DFT results

According to r²SCAN+rVV10, SnCl3F3Si [C2/m] has a formation energy of -1.82 eV/atom.
According to rVV10, C5H14ClN3 [P21/c] (at 4 GPa) has a calculated smallest direct gap of 4.245 eV.
At the r2SCAN meta-GGA level, HfMn2Ni9 [P4/mmm] (-0.75% uniaxial strain along [100]) shows a density of states within about 0.4 eV of the Fermi level of 0.591 states/eV per atom, a spin polarisation near the Fermi level of -25.73 %, a largest spin moment on one atom of 3.698 μB, an energy relative to the unstrained cell of 0.301 meV/atom and a uniaxial stress, positive in tension of -1.168 GPa.
According to r2SCAN meta-GGA, Sc4AsS4 [C2/m] (+3% uniaxial strain along [100]) has a density of states within about 0.2 eV of the Fermi level of 0.273 states/eV per atom, an energy relative to the unstrained cell of 5.964 meV/atom and a uniaxial stress, positive in tension of 3.076 GPa.